Computed values

CH3CH2CH2C* dissociation to CH3CH2CHC* + H* on the (110) face of the γ phase of TiAl, Al-terminated; rev-vdW-DF2 (remark: not checked against measurements); reaction energy for separately adsorbed reactants and products: -0.05 eV
reaction Al(C2H5)(Cp)* → Al(Cp)* + C2H5* on Al-terminated RuAl(100); optB88-vdW//rev-vdW-DF2 (remark: this method puts whole depositions too far uphill); reaction energy for separately adsorbed reactants and products: 0.37 eV
NH2NH(ads) → NHNH(ads) + H(ads) on the Ru(0001) surface; rev-vdW-DF2 (remark: not checked against measurements); reaction energy for separately adsorbed reactants and products: -0.03 eV
Al0.25Ga0.75N(0001) 2×2 (N adatoms, H-covered), reaction Mg(C5H5)2(g) + H* → MgC5H5* + C5H6(g) (exchange with a surface group; the molecule's C atom bonds to the surface group's H atom, and the rest of the molecule stays on the surface) at a surface N adatom, surface supercell of 1.04 nm²; ωB97M-V//r2SCAN+rVV10 (remark: not checked against measurements; one random arrangement of the alloy); energy of the separated products relative to the separated reactants: 0.59 eV; E_rxn with the gaseous product still adsorbed, relative to the separated reactants: -0.18 eV; ΔE_des of the gaseous product: 0.77 eV